First-principles data

We ran transition-state theory on HSE06-D3(BJ)//r2SCAN+rVV10 (no better than guessing on published processes) on the initial uptake of PCl3 with no inhibitor on bare Si0.5Ge0.5(100), with buckled dimers (p(2×2)) versus amorphous SiO2 with 4.1 OH per nm² (precursor supplied at 10 Pa) (remark: r2SCAN+rVV10 missed its lab check on sticking probabilities; first steps on ideal surfaces, not a film's selectivity; one patch of a glass that a learned potential made; the slab has a lower form; this approach missed its lab check on selectivity; uptake on bare SiGe may be too high) and found that its log10 of the uptake rate on bare SiGe over that on SiO2 (400 °C) is 11.0, its log10 of the uptake rate on bare SiGe over that on SiO2 (500 °C) is 10.0 and its log10 of the uptake rate on bare SiGe over that on SiO2 (600 °C) is 9.1.